Calculated properties

When NbGeC2 (P3m1) is calculated with DFT-LDA, the DOS near EF (about ±0.4 eV) is 0.330 states/eV per atom. We ran GFN1-xTB (tight binding) on ordered PtS0.2Se1.6Te0.2 (P3m1) and found that its DOS near EF (about ±0.4 eV) is 0.308 states/eV per atom.